Relaxed structures from a DFT study of Si on Sb's site at the Sb core of the 90° Shockley partial in GaSb (F-43m)

They can include metastable forms and reference structures, such as a clean host or a free molecule. Learned potentials proposed many of the starting structures, and made any amorphous part.

The defect in the dipole's cell (Ga288Sb287Si), relaxed in r2SCAN:
576
Lattice="21.2393 -21.3152 0.0118 23.7565 21.3152 -0.032 0 0 17.3492" pbc="T T T"
Sb 22.115 -18.206 0.012
Ga 24.592 -17.307 0.011
Sb 16.967 -14.643 0.009
Sb 24.486 -14.649 0.008
Ga 19.475 -13.752 0.012
Ga 26.954 -13.713 0.002
Sb 11.881 -11.097 0.019
Sb 19.44 -11.088 0.009
Sb 26.924 -11.069 0
Ga 21.949 -10.206 0.005
Sb 21.984 -7.545 0.006
Sb 29.445 -7.546 -0.005
Ga 24.492 -6.655 0.002
Ga 31.938 -6.663 0.017
Ga 9.306 -6.621 0.016
Ga 16.983 -6.646 0
Sb 39.195 -4.093 -0.013
Sb 9.214 -3.954 0.018
Sb 24.614 -3.993 0.002
Sb 32.036 -4.011 0.018
Ga 4.146 -3.103 0.018
Ga 19.658 -3.107 0
Ga 27.125 -3.096 -0.005
Sb 20.014 -0.459 0.001
Ga 1.22 0.449 0.032
Sb 38.342 3.047 0.003
Sb 22.859 3.105 -0.004
Sb 15.52 3.234 -0.001
Ga 25.385 4.009 -0.005
Ga 40.831 4.01 -0.011
Ga 17.998 4.056 0
Sb 33.097 6.602 0.024
Sb 18.068 6.69 0.006
Sb 25.504 6.668 -0.003
Ga 28.028 7.546 0.001
Ga 35.625 7.521 -0.007
Ga 20.554 7.566 -0.003
Sb 13.124 10.184 -0.016
Sb 20.575 10.213 0.002
Sb 28.066 10.211 -0.002
Ga 15.609 11.052 0.027
Ga 23.063 11.109 -0.007
Ga 30.584 11.095 0.012
Sb 23.022 13.766 -0.009
Sb 30.557 13.767 -0.005
Ga 18.049 14.584 -0.012
Ga 25.515 14.656 -0.012
Sb 25.406 17.315 -0.019
Ga 20.392 18.181 -0.014
Sb 3.765 -0.447 0.097
Ga 8.596 0.432 0.079
Ga 33.092 3.909 0.067
Sb 15.579 13.687 0.072
Ga 34.505 -3.036 0.215
Ga 14.951 0.673 0.337
Si 35.04 -0.704 0.723
Ga 12.66 0.661 1.338
Sb 37.481 -0.657 1.861
Sb 13.229 -3.859 2.004
Sb 11.878 3.153 2.024
Sb 30.625 -11.097 2.144
Ga 13.174 -6.55 2.095
Ga 15.859 -3.045 2.142
Sb 31.151 -0.503 2.108
Ga 26.287 0.458 2.09
Ga 42.497 0.464 2.139
Ga 7.029 4.056 2.121
Ga 14.29 4.146 2.133
Ga 9.415 7.591 2.098
Ga 24.117 18.194 2.148
Sb 18.38 -18.197 2.176
Ga 20.869 -17.296 2.181
Sb 20.745 -14.642 2.176
Sb 28.186 -14.62 2.153
Ga 15.649 -13.798 2.177
Ga 23.239 -13.756 2.173
Sb 15.649 -11.108 2.17
Sb 23.199 -11.1 2.17
Ga 33.125 -10.281 2.159
Ga 10.624 -10.164 2.192
Ga 18.172 -10.209 2.179
Ga 25.688 -10.202 2.171
Sb 33.112 -7.658 2.163
Sb 25.718 -7.55 2.168
Sb 10.636 -7.465 2.18
Sb 18.212 -7.534 2.186
Ga 20.74 -6.657 2.177
Ga 28.213 -6.67 2.159
Sb 5.455 -3.968 2.195
Sb 20.868 -3.993 2.184
Sb 28.315 -4.017 2.159
Ga 30.809 -3.151 2.169
Ga 37.974 -3.247 2.165
Ga 23.396 -3.094 2.168
Ga 7.964 -3.022 2.23
Sb 16.413 -0.428 2.243
Sb 23.734 -0.443 2.151
Ga 18.907 0.448 2.202
Ga 5.077 0.457 2.248
Sb 4.592 3.102 2.169
Sb 19.152 3.104 2.172
Sb 26.643 3.106 2.15
Ga 36.909 3.85 2.154
Ga 21.65 4.001 2.168
Ga 29.217 3.963 2.154
Sb 29.3 6.64 2.161
Sb 36.882 6.563 2.151
Sb 21.766 6.657 2.167
Sb 14.351 6.757 2.17
Ga 31.845 7.501 2.206
Ga 16.848 7.563 2.176
Ga 24.266 7.561 2.166
Sb 16.853 10.195 2.191
Sb 24.306 10.222 2.166
Sb 31.87 10.198 2.179
Ga 19.331 11.09 2.171
Ga 26.812 11.114 2.165
Sb 19.287 13.736 2.169
Sb 26.788 13.779 2.161
Ga 21.762 14.637 2.161
Ga 29.297 14.681 2.167
Sb 21.648 17.29 2.151
Sb 23.765 20.853 2.157
Ga 35.579 -6.79 2.272
Sb 34.294 2.954 2.268
Sb 35.534 -4.166 2.356
Sb 7.669 -0.359 2.414
Ga 33.681 0.315 2.426
Sb 12.67 -0.378 3.871
Ga 38.594 0.42 4.129
Ga 12.077 -2.975 4.226
Sb 41.194 -0.463 4.236
Ga 29.904 0.439 4.22
Ga 10.674 4.106 4.223
Sb 22.122 -18.204 4.348
Sb 16.962 -14.658 4.339
Sb 24.476 -14.655 4.342
Ga 19.472 -13.765 4.342
Ga 26.956 -13.766 4.336
Sb 19.443 -11.102 4.341
Sb 26.905 -11.12 4.335
Ga 14.392 -10.161 4.328
Ga 21.952 -10.216 4.339
Ga 29.388 -10.249 4.32
Sb 21.99 -7.555 4.338
Sb 29.383 -7.618 4.328
Sb 14.411 -7.466 4.302
Ga 31.883 -6.84 4.332
Ga 24.493 -6.656 4.334
Sb 31.888 -4.226 4.324
Sb 39.204 -4.062 4.35
Sb 24.618 -3.999 4.33
Ga 19.623 -3.084 4.349
Ga 27.125 -3.106 4.322
Sb 27.407 -0.453 4.293
Ga 1.241 0.457 4.327
Sb 15.44 3.102 4.278
Sb 22.874 3.105 4.333
Sb 30.446 3.057 4.349
Sb 38.303 3.077 4.301
Sb 8.203 3.227 4.323
Ga 17.926 3.986 4.334
Ga 25.403 4.004 4.322
Ga 40.824 3.993 4.301
Sb 18.037 6.64 4.343
Sb 10.654 6.736 4.253
Sb 25.52 6.67 4.328
Ga 20.527 7.533 4.334
Ga 35.628 7.501 4.329
Ga 13.128 7.602 4.336
Ga 28.044 7.558 4.325
Sb 13.117 10.225 4.34
Sb 20.561 10.186 4.334
Sb 28.091 10.233 4.328
Ga 23.048 11.093 4.334
Ga 30.614 11.142 4.337
Sb 23.01 13.75 4.33
Sb 30.622 13.832 4.329
Ga 18.047 14.607 4.343
Ga 25.502 14.641 4.326
Sb 25.383 17.299 4.319
Ga 20.398 18.205 4.311
Ga 24.599 -17.304 4.35
Sb 11.882 -11.111 4.353
Ga 16.957 -6.608 4.352
Ga 9.389 -6.501 4.357
Sb 17.049 -3.934 4.362
Sb 9.412 -3.788 4.359
Ga 4.114 -3.118 4.351
Sb 3.751 -0.458 4.351
Sb 19.994 -0.437 4.423
Ga 15.155 0.43 4.392
Ga 22.547 0.453 4.359
Ga 33.075 3.863 4.439
Sb 33.098 6.57 4.396
Ga 15.617 11.043 4.366
Sb 15.595 13.67 4.402
Ga 34.301 -3.281 4.541
Ga 8.784 0.659 4.685
Sb 33.818 -0.683 4.995
Ga 11.069 0.648 5.692
Sb 31.181 -0.666 6.246
Sb 37.665 -0.506 6.413
Ga 42.472 0.451 6.405
Sb 11.821 3.138 6.372
Ga 9.426 7.575 6.442
Sb 18.35 -18.207 6.508
Ga 20.848 -17.31 6.514
Sb 20.733 -14.652 6.516
Sb 28.184 -14.612 6.521
Ga 23.229 -13.768 6.514
Ga 15.698 -13.749 6.507
Sb 15.672 -11.076 6.493
Sb 23.187 -11.11 6.511
Sb 30.63 -11.103 6.486
Ga 10.625 -10.172 6.521
Ga 18.192 -10.199 6.507
Ga 25.678 -10.218 6.502
Ga 33.117 -10.248 6.521
Sb 25.699 -7.568 6.505
Sb 33.108 -7.623 6.529
Sb 10.635 -7.474 6.522
Sb 18.23 -7.534 6.502
Ga 20.755 -6.657 6.505
Ga 28.194 -6.706 6.5
Ga 13.169 -6.555 6.492
Sb 28.263 -4.062 6.501
Sb 5.428 -4.002 6.51
Sb 20.884 -3.998 6.501
Sb 13.218 -3.861 6.48
Ga 30.755 -3.265 6.473
Ga 37.958 -3.169 6.506
Ga 23.413 -3.1 6.501
Ga 7.925 -3.049 6.507
Sb 23.767 -0.452 6.513
Ga 26.282 0.473 6.487
Sb 4.591 3.115 6.51
Sb 19.129 3.093 6.507
Sb 26.628 3.118 6.5
Ga 14.306 4.006 6.463
Ga 21.641 3.987 6.497
Ga 29.182 3.998 6.489
Ga 37.034 3.973 6.513
Ga 7.04 4.068 6.52
Sb 21.76 6.649 6.502
Sb 36.947 6.646 6.497
Sb 14.33 6.656 6.485
Sb 29.287 6.664 6.503
Ga 16.817 7.53 6.51
Ga 24.264 7.546 6.496
Ga 31.828 7.53 6.533
Sb 16.84 10.172 6.532
Sb 24.303 10.207 6.499
Sb 31.864 10.216 6.512
Ga 19.324 11.062 6.502
Ga 26.809 11.095 6.497
Sb 19.293 13.709 6.496
Sb 26.776 13.759 6.493
Ga 21.759 14.645 6.495
Ga 29.283 14.652 6.492
Sb 21.649 17.304 6.484
Ga 24.122 18.206 6.486
Sb 23.786 20.869 6.459
Ga 35.597 -6.798 6.583
Ga 15.812 -3.007 6.554
Sb 7.332 -0.433 6.613
Ga 4.851 0.453 6.557
Ga 18.679 0.451 6.581
Sb 34.517 3.043 6.629
Sb 35.562 -4.171 6.655
Sb 16.075 -0.346 6.737
Ga 35.227 0.461 6.921
Sb 11.066 -0.411 8.204
Ga 30.168 0.442 8.54
Ga 38.897 0.432 8.538
Sb 14.445 -7.516 8.639
Ga 11.715 -3.006 8.552
Sb 27.571 -0.457 8.594
Sb 41.381 -0.468 8.622
Sb 30.481 3.088 8.635
Ga 10.688 4.087 8.558
Sb 10.646 6.714 8.609
Ga 13.132 7.557 8.65
Sb 22.111 -18.207 8.686
Ga 24.589 -17.309 8.686
Sb 24.482 -14.652 8.682
Sb 16.968 -14.64 8.683
Ga 19.477 -13.751 8.687
Ga 26.95 -13.718 8.677
Sb 11.882 -11.101 8.694
Sb 19.441 -11.087 8.683
Sb 26.918 -11.076 8.674
Ga 14.404 -10.196 8.667
Ga 21.951 -10.206 8.68
Ga 29.411 -10.207 8.655
Sb 29.428 -7.562 8.67
Sb 21.985 -7.544 8.681
Ga 24.494 -6.654 8.677
Ga 31.92 -6.698 8.692
Ga 9.306 -6.622 8.691
Ga 16.983 -6.646 8.674
Sb 39.201 -4.101 8.653
Sb 9.214 -3.955 8.693
Sb 17.107 -3.984 8.668
Sb 24.618 -3.993 8.676
Sb 31.968 -4.048 8.692
Ga 4.145 -3.103 8.692
Ga 19.659 -3.107 8.674
Ga 27.131 -3.097 8.668
Sb 20.016 -0.459 8.674
Ga 1.216 0.448 8.705
Ga 22.532 0.456 8.654
Sb 8.266 3.11 8.658
Sb 22.861 3.104 8.67
Sb 38.343 3.059 8.674
Sb 15.52 3.234 8.674
Ga 33.084 3.899 8.743
Ga 25.388 4.008 8.668
Ga 40.838 4.014 8.662
Ga 17.998 4.058 8.675
Sb 33.101 6.595 8.697
Sb 18.067 6.692 8.681
Sb 25.506 6.667 8.671
Ga 28.03 7.544 8.674
Ga 35.63 7.516 8.666
Ga 20.553 7.567 8.671
Sb 13.123 10.185 8.659
Sb 20.574 10.214 8.676
Sb 28.067 10.21 8.672
Ga 15.609 11.05 8.703
Ga 23.062 11.11 8.667
Ga 30.586 11.09 8.685
Sb 15.58 13.686 8.747
Sb 23.021 13.767 8.664
Sb 30.558 13.764 8.669
Ga 18.052 14.575 8.66
Ga 25.514 14.657 8.662
Sb 25.405 17.316 8.655
Ga 20.397 18.181 8.658
Sb 3.762 -0.446 8.772
Ga 8.595 0.432 8.754
Ga 34.469 -3.261 8.874
Ga 14.951 0.673 9.011
Sb 34.981 -0.679 9.371
Ga 12.66 0.662 10.012
Sb 37.623 -0.659 10.584
Sb 13.229 -3.86 10.678
Sb 11.877 3.153 10.699
Sb 28.186 -14.62 10.827
Ga 23.239 -13.756 10.848
Sb 15.65 -11.108 10.846
Sb 23.198 -11.099 10.845
Sb 30.626 -11.097 10.82
Ga 33.126 -10.281 10.836
Ga 25.688 -10.202 10.846
Sb 33.114 -7.656 10.843
Sb 25.716 -7.55 10.845
Ga 28.212 -6.672 10.838
Ga 13.174 -6.551 10.769
Sb 28.31 -4.016 10.839
Ga 37.998 -3.274 10.844
Ga 23.398 -3.094 10.842
Ga 15.859 -3.046 10.816
Sb 31.125 -0.501 10.805
Sb 23.735 -0.443 10.823
Ga 26.289 0.458 10.762
Ga 42.496 0.467 10.818
Sb 4.591 3.102 10.844
Sb 19.152 3.104 10.845
Sb 26.644 3.105 10.825
Ga 36.932 3.852 10.843
Ga 21.65 4.001 10.841
Ga 29.218 3.962 10.835
Ga 7.029 4.056 10.795
Ga 14.29 4.146 10.807
Sb 29.3 6.639 10.836
Sb 36.883 6.564 10.83
Sb 21.766 6.658 10.841
Sb 14.351 6.757 10.845
Ga 9.416 7.591 10.774
Ga 24.266 7.561 10.839
Sb 24.306 10.222 10.839
Ga 19.331 11.088 10.846
Ga 26.812 11.114 10.838
Sb 19.288 13.734 10.845
Sb 26.787 13.779 10.835
Ga 21.762 14.637 10.836
Ga 29.297 14.68 10.84
Sb 21.648 17.291 10.826
Ga 24.117 18.194 10.823
Sb 23.764 20.853 10.834
Sb 18.378 -18.195 10.853
Ga 20.869 -17.296 10.856
Sb 20.745 -14.642 10.851
Ga 15.653 -13.798 10.854
Ga 10.624 -10.167 10.867
Ga 18.173 -10.209 10.854
Sb 10.636 -7.467 10.854
Sb 18.212 -7.534 10.861
Ga 20.74 -6.658 10.852
Sb 5.454 -3.968 10.869
Sb 20.869 -3.993 10.858
Ga 30.807 -3.157 10.87
Ga 7.963 -3.023 10.904
Sb 16.413 -0.429 10.916
Ga 18.907 0.448 10.874
Ga 5.075 0.457 10.923
Ga 31.848 7.494 10.883
Ga 16.847 7.564 10.851
Sb 16.852 10.198 10.869
Sb 31.871 10.194 10.854
Ga 35.588 -6.804 10.958
Sb 34.292 3.001 10.973
Sb 35.552 -4.175 11.072
Sb 7.667 -0.359 11.088
Ga 33.574 0.428 11.332
Sb 12.67 -0.378 12.545
Ga 12.078 -2.975 12.9
Sb 41.205 -0.466 12.924
Ga 29.877 0.445 12.916
Ga 38.618 0.438 12.892
Ga 10.673 4.106 12.898
Sb 10.654 6.736 12.928
Sb 22.122 -18.203 13.024
Ga 24.599 -17.304 13.025
Sb 16.963 -14.656 13.018
Sb 24.477 -14.654 13.017
Ga 19.474 -13.764 13.018
Ga 26.956 -13.765 13.011
Sb 11.881 -11.112 13.029
Sb 19.444 -11.101 13.016
Sb 26.906 -11.119 13.01
Ga 14.392 -10.162 13.004
Ga 21.952 -10.216 13.014
Ga 29.389 -10.248 12.995
Sb 21.989 -7.555 13.013
Sb 29.385 -7.616 13.006
Sb 14.411 -7.466 12.977
Ga 31.886 -6.838 13.013
Ga 24.492 -6.656 13.011
Ga 16.957 -6.609 13.026
Ga 9.389 -6.501 13.031
Sb 31.891 -4.223 13.017
Sb 39.211 -4.071 13.04
Sb 24.615 -3.999 13.007
Sb 17.048 -3.935 13.036
Sb 9.412 -3.789 13.033
Ga 4.114 -3.118 13.026
Ga 19.623 -3.085 13.022
Ga 27.122 -3.108 13.005
Sb 3.75 -0.458 13.027
Sb 27.388 -0.453 12.975
Ga 1.239 0.457 13.004
Ga 22.545 0.454 13.031
Sb 15.44 3.102 12.952
Sb 22.874 3.105 13.006
Sb 30.443 3.06 13.033
Sb 38.308 3.087 13
Sb 8.203 3.227 12.998
Ga 17.927 3.985 13.008
Ga 25.401 4.005 12.997
Ga 40.83 3.998 12.983
Sb 18.038 6.64 13.017
Sb 25.519 6.67 13.001
Ga 20.527 7.533 13.008
Ga 35.627 7.5 13.012
Ga 13.128 7.602 13.012
Ga 28.044 7.558 13.001
Sb 13.117 10.225 13.017
Sb 20.561 10.186 13.009
Sb 28.091 10.233 13.001
Ga 15.617 11.044 13.047
Ga 23.048 11.093 13.008
Ga 30.614 11.142 13.01
Sb 23.01 13.75 13.005
Sb 30.621 13.832 13.002
Ga 18.051 14.599 13.023
Ga 25.502 14.641 13
Sb 25.383 17.299 12.994
Ga 20.402 18.2 12.99
Sb 19.993 -0.437 13.095
Ga 15.156 0.43 13.065
Sb 33.095 6.578 13.085
Sb 15.596 13.672 13.095
Ga 33.074 3.875 13.165
Ga 34.298 -3.267 13.253
Ga 8.784 0.659 13.359
Sb 33.831 -0.673 13.818
Ga 11.069 0.648 14.365
Sb 31.148 -0.673 14.936
Sb 11.821 3.138 15.046
Sb 37.613 -0.513 15.116
Ga 42.473 0.45 15.099
Ga 14.307 4.005 15.137
Ga 9.427 7.578 15.117
Sb 23.787 20.868 15.139
Sb 18.352 -18.208 15.188
Ga 20.849 -17.31 15.191
Sb 20.734 -14.652 15.191
Sb 28.185 -14.611 15.196
Ga 15.692 -13.752 15.185
Ga 23.23 -13.768 15.189
Sb 15.67 -11.078 15.169
Sb 23.188 -11.11 15.187
Sb 30.631 -11.1 15.162
Ga 10.624 -10.17 15.196
Ga 18.19 -10.2 15.182
Ga 25.678 -10.218 15.177
Ga 33.118 -10.245 15.198
Sb 25.699 -7.569 15.181
Sb 33.112 -7.62 15.208
Sb 10.635 -7.472 15.196
Sb 18.228 -7.535 15.177
Ga 20.752 -6.658 15.18
Ga 28.193 -6.707 15.178
Ga 13.169 -6.554 15.167
Sb 28.262 -4.066 15.182
Sb 5.428 -4.002 15.184
Sb 20.88 -3.999 15.176
Sb 13.218 -3.861 15.155
Ga 30.755 -3.274 15.176
Ga 37.954 -3.165 15.185
Ga 23.408 -3.1 15.177
Ga 7.925 -3.049 15.181
Ga 15.812 -3.006 15.228
Sb 23.756 -0.452 15.188
Ga 4.852 0.454 15.231
Ga 26.266 0.476 15.168
Sb 4.592 3.116 15.184
Sb 19.129 3.093 15.181
Sb 26.623 3.12 15.177
Ga 21.64 3.987 15.171
Ga 29.178 3.999 15.175
Ga 37.016 3.965 15.208
Ga 7.041 4.069 15.194
Sb 21.76 6.649 15.176
Sb 36.941 6.64 15.178
Sb 14.33 6.654 15.159
Sb 29.285 6.665 15.179
Ga 16.818 7.527 15.185
Ga 24.264 7.546 15.171
Ga 31.823 7.541 15.216
Sb 16.842 10.169 15.209
Sb 24.303 10.207 15.174
Sb 31.861 10.224 15.188
Ga 19.325 11.062 15.179
Ga 26.809 11.095 15.171
Sb 19.294 13.708 15.178
Sb 26.776 13.759 15.167
Ga 21.76 14.643 15.171
Ga 29.283 14.652 15.165
Sb 21.65 17.302 15.164
Ga 24.122 18.206 15.162
Ga 35.592 -6.771 15.27
Sb 7.333 -0.433 15.287
Ga 18.679 0.451 15.255
Sb 34.516 2.995 15.333
Sb 35.552 -4.143 15.377
Sb 16.076 -0.346 15.411
Ga 35.186 0.402 15.872
Sb 11.067 -0.411 16.878
Ga 11.716 -3.005 17.227
Ga 30.149 0.439 17.221
Ga 38.869 0.408 17.231
Ga 10.688 4.087 17.232
Ga 14.403 -10.194 17.342
Ga 29.418 -10.193 17.33
Sb 14.445 -7.515 17.313
Sb 17.106 -3.983 17.343
Sb 27.558 -0.455 17.27
Sb 41.363 -0.471 17.304
Ga 22.528 0.457 17.333
Sb 8.267 3.11 17.333
Sb 30.485 3.086 17.31
Sb 10.646 6.714 17.284
Ga 13.132 7.557 17.324
